DFT results

- Ag4Cd2SiGeS8 (Pm): OFR2 (remark: doubtful: it includes the strain energy of another functional's geometry) heat of formation -0.5 eV/atom
- Cd2STe (Pmn21), (100) surface, 6.5 Å film: hybrid DFT (HSE06) CBM depth below vacuum 3.6 eV
- Pt4CuGa (C2/m), (110) slab, 10.8 Å thick film: DFT-PBEsol γ_surf 2.0 J/m^2
- HfNbMo2N4 (P3m1), neutral Mo vacancy (site 1 of 2), 32-atom cell, from the pure elements: r²SCAN+SOC (remark: doubtful: it includes the strain energy of another functional's geometry) formation energy E_f -1.0 eV
- LiYbPb (P-6m2), (11-20) surface, 4.8 Å film: hybrid DFT (HSE06) (remark: doubtful: it includes the strain energy of another functional's geometry) γ_surf 0.7 J/m^2
- ordered Ga0.4Al0.6N (R3m), N_i^{×}, 40-atom cell, chemical potentials of the pure elements: r²SCAN+D3(BJ)-ATM (remark: doubtful: it includes the strain energy of another functional's geometry) formation energy E_f 4.7 eV
- Y2Sc2O (P4/mmm), Sc_Y^{×}, supercell size: 30 atoms: DFT-PBEsol electronic density of states near the Fermi level (within about 0.4 eV) 1.131 states/eV per atom
- HfRhPdSn (F-43m), (110) slab, 6.9 Å thick film: DFT-PBEsol electronic density of states near the Fermi level (within about 0.2 eV) 0.593 states/eV per atom
- SrCuSeF (P4/nmm), (100) slab, 6.0 Å thick film: N12-SX (remark: doubtful: it includes the strain energy of another functional's geometry) γ_surf 0.6 J/m^2
- NbTi5Si6 (Immm): hybrid DFT (HSE06) electronic density of states near the Fermi level (within about 0.4 eV) 0.416 states/eV per atom
- YScAgCu, (110) film, about 10 Å thick: HSE12 calculated band gap 0.0 eV
- L12 AgCu3: DFT (LDA) calculated band gap 0.0 eV
- In5Al2As4Sb3 (Cm), neutral Sb vacancy (next to 1 Al and 3 In), 28-atom cell: vdW-DF2 calculated ε(lowest unoccupied) − ε(highest occupied) 0.000 eV
- Mg14YMn (P-6m2), neutral Mn-on-Mg antisite (next to 12 Mg), 32-atom cell: DFT-PBEsol electronic density of states near the Fermi level (within about 0.4 eV) 0.609 states/eV per atom, degree of spin polarisation around E_F -20.01 %, net μ_spin per cell 12.06 Bohr magnetons, largest on-site spin moment 4.035 Bohr magnetons
- Zr2Pt2TeS2Se5 (Pm): MACE-MPA-0 (machine-learned potential) (remark: doubtful: it includes the strain energy of another functional's geometry) heat of formation -0.8 eV/atom
- Sr2HfPtO6 (C2/m), neutral Sr vacancy, 30-atom cell, from the pure elements: DFT-PBEsol (remark: doubtful) formation energy E_f 7.4 eV